First-principles data

Formula; Symmetry; Case; Method; Calculated bandgap energy [eV]
intermetallic Fe3InPb2; Cmmm; -; PBEsol+DMFT; 0.0
calcium magnesium oxide (Ca2MgO3); Immm; (0 0 1) slab, 9.8 Å thin film; HSE03; 2.9
ordered ScP0.5As0.5; P6_3/mmc; (11-20) slab, 5.6 Å thin film; DFT-HSE06; 0.6
Ag2CuIn4; C2/m; -; DFT-PBEsol; 0.0
lanthanum tin iodide (La2SnI2); P-3m1; sheet, 2L; HSE06+D3; 0.5
intermetallic Ti2Bi; I4/mmm; (1 0 0) slab, 10.2 Å thin film; DFT (LDA); 0.0
lanthanum platinum selenide (La2PtSe); P6_3/mmc; (11-20) slab, 4.1 Å thin film; DFT-HSE06; 0.4
thortveitite-type scandium pyrogermanate; -; -; DFT-HSE06; 6.4
HgSn3SbAs; P21/m; (010) surface, 6.1 Å film; DFT-r2SCAN; 0.0
Ca3ZnAl3Sn2; P-62m; (10-10) surface, 12.6 Å film; DFT-HSE06; 0.0
intermetallic TaMn; Pm-3m; (1 1 0) slab, 10.7 Å thin film; optPBE-vdW; 0.0
OsTlOCl4; C2/m; sheet, 2 layers; DFT-r2SCAN; 0.0